DFT results

Formula	System	Theory	Remark	Electron affinity [eV]
In4Se3S	sheet	PBEsol+D3(BJ)	doubtful	4.6
orthorhombic gadolinium indate (0 0 1) surface	film 8.3 angstroms in thickness	r²SCAN	-	3.6